Computed values

An interstitial B atom in α-quartz GeO<sub>2</sub> in P3<sub>1</sub>21, no. 152 was studied in r2SCAN, where its net atomic charge of B from Bader analysis, defect charge state -1 equals 2.44 e.